Simulation summary

HSE06 predicts that Zr2NiPb in P21/m has an average volume per atom of 20.5 Å3/atom.
TM predicts that tetragonal Cl4 Cs2 I2 Te1 in I4/mmm, no. 139 (P = 1.5 GPa) has an average volume per atom of 32.8 Å3/atom.
RS-DDH gives Al3AsSb2 in I-4m2 (+3% uniaxial strain along [001]) a calculated energy gap of 1.37 eV.
optB86b-vdW predicts that cubic Cu1 Mn3 in Pm-3m, no. 221 has an average volume per atom of 10.8 Å3/atom.